{"compound": "ZrMo2O8", "space_group": "C2/m", "system": "+0.8% uniaxial strain along [001]", "method": "HSE06+BSE", "exciton binding energy (lowest direct state) [eV]": 0.887, "photon energy of the first optically allowed exciton resonance [eV]": 3.635, "BSE refractive index at 589 nm": 2.249}
{"compound": "CrNa₂F₆", "space_group": "P-3", "method": "r²SCAN", "net spin moment [μB/atom]": 0.22}